[r2SCAN+rVV10] SrMg2As2 (P-3m1): Vzz at the Sr nucleus = -0.91 ×10²¹ V/m², EFG asymmetry (Sr) = 0.00, unsigned quadrupole coupling constant (QCC) of Sr = 6.73 MHz, highest pure quadrupole resonance frequency of strontium = 1.12 MHz, Vzz at the Mg nucleus = 0.159 ×10²¹ V/m², EFG asymmetry (Mg) = 0.00
[r2SCAN] CsCu₃MnSe₄ (P2₁/m): saturation magnetization = 0.16 T, electron spin polarisation at εF = 95 %
[r2SCAN] AgMnUSe₄ (Imma): m(Mn) = 4.10 μB, m(U) = 1.86 μB
[r2SCAN+U+rVV10] KYVBr₆ (P-31c): magnetic moment per atom = 0.33 μB per atom
[r2SCAN] HfTiSbAs (P6₃mc): plasma frequency ωp = 2.26 eV, RMS Fermi velocity = 3.51 ×10⁵ m/s, product of electrical resistivity ρ and carrier mean free path λ = 36.7 ×10⁻¹⁶ Ω m², minimum plasma frequency = 1.99 eV, Drude plasma energy (maximum over directions) = 2.38 eV, product of bulk resistivity and mean free path (ρ0λ) along the optimal axis = 32.8 ×10⁻¹⁶ Ω m²
[r2SCAN shifted to the HSE06 gap] Cs2AgPu3O12 (R-3m): computed absorption threshold measured from the band-gap energy = 0.06 eV, E_onset (direct absorption, α = 10/μm) = 2.71 eV, α at 589 nm (direct transitions only) = 2.0 per μm, ideal solar cell efficiency η (thickness L = 0.5 μm, direct absorption) = 20.8 %
[r2SCAN+rVV10] K₂AgCl₄ (P4/mmm): enthalpy of formation = -1.57 eV atom⁻¹
[r2SCAN] AcMg₂Ag (Cmcm): small-sphere absorption in water over the 400–700 nm range = 17 μm²/μm³, small-sphere absorption in water over the 700–1350 nm range = 4.4 μm²/μm³
[r2SCAN] PbBi₂MgO₆ (R3): Vzz at the Pb nucleus = 12.1 ×10²¹ V/m², EFG asymmetry (Pb) = 0.00, Vzz at the Mg nucleus = 0.76 ×10²¹ V/m², EFG asymmetry (Mg) = 0.00, unsigned quadrupole coupling constant (QCC) of Mg = 3.67 MHz, highest pure quadrupole resonance frequency of magnesium = 1.10 MHz
[r2SCAN shifted to the HSE06 gap + SOC] CaBiCuS₃ (P2₁/m): computed absorption threshold measured from the band-gap energy = 0.36 eV, E_onset (direct absorption, α = 10/μm) = 2.31 eV, α at 589 nm (direct transitions only) = 3.7 per μm, ideal solar cell efficiency η (thickness L = 0.5 μm, direct absorption) = 23.6 %
[r2SCAN + SOC] Na₅MoO₄N (Cmcm): hole-band spin splitting = 0.00 meV, linear-in-k valence-band spin-splitting parameter = 0.00 eV Å, spin-splitting energy ΔE (CB) = 0.00 meV, SOC-induced spin-splitting parameter α (conduction band) = 0.00 eV Å
[r2SCAN] Ta₂CuP (P2₁/m): Ta-5d N(EF) per eV per Ta atom = 0.44, Cu-3d N(EF) per eV per Cu atom = 0.071, P-3p N(EF) per eV per P atom = 0.032
[r2SCAN] LaZnAl₃ (I4mm): Im ε_inter at ħω = 0.5 eV = 65, Im ε_inter at ħω = 0.75 eV = 42, Im ε_inter at ħω = 1 eV = 43, Im ε_inter at ħω = 1.25 eV = 39, Im ε_inter at ħω = 1.5 eV = 29, Im ε_inter at ħω = 2 eV = 27
[r2SCAN shifted to the HSE06 gap] TlMgPuO₆ (P4₂nm): n⊥c (λ = 589 nm) = 2.57, refractive index nc at 589 nm = 2.64
[r2SCAN+rVV10] Na2UI6 (R-3): avg. Bader charge (Na) = 0.86 e, avg. Bader charge (U) = 2.00 e, avg. Bader charge (I) = -0.62 e
[r2SCAN+U] Li₂BaCoO₄ (I-42m): atomic volume = 13.0 Å³ per atom